First-principles data

## α-Al2O3 (R-3c, #167), sulfur dopant on an oxygen site, in its lowest form at each charge
r²SCAN results
remark: not checked against measurements
defect relaxation volume for q = 0: 13.9 Å^3
dE_f/dε for biaxial strain in the (001) plane, tension positive, q = 0: -351 meV/%
dE_f/dε for uniaxial stress ∥ [100] (ε > 0 in tension, q = 0, min. over orientations): -125 meV/%
maximum ∂E_form/∂ε over orientations, uniaxial tension along [100] with lateral relaxation, charge state 0: -122 meV/%

## zinc-blende InP (F-43m), Rh on In's site, in its lowest form at each charge
r²SCAN results
remark: the spin is unsure
defect relaxation volume for q = 0: -16.3 Å^3
min. slope of formation energy vs. (001) biaxial tensile strain across orientational variants of the defect, charge 0: -1 meV/%
maximum dE_f/dε over defect orientations for biaxial tensile strain in the (001) plane, charge state 0: 95 meV/%
dE_f/dε for uniaxial stress ∥ [110] (ε > 0 in tension, q = 0, min. over orientations): 0 meV/%
maximum ∂E_form/∂ε over orientations, uniaxial tension along [110] with lateral relaxation, charge state 0: 47 meV/%